DFT results

Task: estimate the DFT-r2SCAN result for Ti4Sn2C [I4/mmm, #139].
Answer: elastic constant (C11) 255 GPa, elastic constant (C12) 65.1 GPa, elastic constant (C13) 41.4 GPa, elastic constant (C33) 266 GPa, elastic constant (C44) 28.0 GPa and elastic constant (C66) 79.8 GPa

Q: What does DFT-r2SCAN give for Y6Rh5Pt [Cmmm, #65]?
A: The plasma frequency is 4.31 eV, the rms Fermi velocity is 5.62 ×10⁵ m/s, the resistivity times mean free path is 17.2 ×10⁻¹⁶ Ω m², the lowest plasma frequency is 3.70 eV, the highest plasma frequency is 4.65 eV and the resistivity times mean free path along best axis is 15.7 ×10⁻¹⁶ Ω m².

Q: What does r2SCAN+U give for Ag3CrF7 [Cm]?
A: The net moment is 0.2 μB/atom.

Q: What does r2SCAN+rVV10 give for HgBiAs [P3m1, #156]?
A: The nearest neighbours (Bi–As) is 2.83 Å and the nearest neighbours (Hg–As) is 3.01 Å.

Task: estimate the DFT-r2SCAN result for Rh2NiSi [Fm-3m, #225].
Answer: volume 12 Å³/atom

Q: What does DFT-r2SCAN give for Ba2ZnGa3 [Cm, #8]?
A: The energy of formation is -0.5 eV/atom.

Task: estimate the DFT-r2SCAN result for PtGaSn [F-43m, #216].
Answer: unscreened plasma energy of free electrons 7.03 eV, lowest plasmon 14.58 eV, plasmonic quality −ε1/ε2 at 633 nm 0.30, sunlight absorbed by an opaque piece 34 %, daylight through a 10 nm film 29 % and mean interband ε2 from 800 to 2500 nm 19

Task: estimate the DFT-r2SCAN result for Ba2Pt3CuGa4 [P-4m2, #115].
Answer: mean Bader charge (Ba) 1.29 e, mean Bader charge (Pt) -1.26 e, mean Bader charge (Cu) -0.24 e and mean Bader charge (Ga) 0.36 e

Task: estimate the DFT-r2SCAN result for Ru3CuGa4 [Pmmm].
Answer: volume 13 Å³/atom

Task: estimate the r2SCAN+U+rVV10 result for Mn3SBr7 [P3].
Answer: magnetisation 0.50 T

Q: What does DFT-r2SCAN give for SnNb2O6 [C2/c]?
A: The elastic constant (C46) is 8.1 GPa.

Task: estimate the r2SCAN+rVV10 result for EuY2Te4 [P2/m].
Answer: electrons per atom (filled shells, Te 5p) 4.6 and band centre from the Fermi level (filled shells, Te 5p) -2.86 eV

Task: estimate the r2SCAN+rVV10 result for UIBr3 [C2/m, #12].
Answer: electron mass (along b) 3.1 m_e and electron mass (along a) 7.3 m_e

Q: What does DFT-r2SCAN give for Hf2Al [P63/mmc, #194]?
A: The interband ε2 (3 eV) is 16 and the interband ε2 (5 eV) is 9.1.

Q: What does DFT-r2SCAN give for CaYRhGa [Amm2, #38]?
A: The elastic constant (C11) is 96.8 GPa, the elastic constant (C12) is 58.0 GPa, the elastic constant (C13) is 57.4 GPa, the elastic constant (C22) is 79.1 GPa, the elastic constant (C23) is 44.8 GPa and the elastic constant (C33) is 77.1 GPa.

Task: estimate the DFT-r2SCAN result for Cr4Ni [Fmmm].
Answer: resistivity times mean free path along worst axis 30.8 ×10⁻¹⁶ Ω m²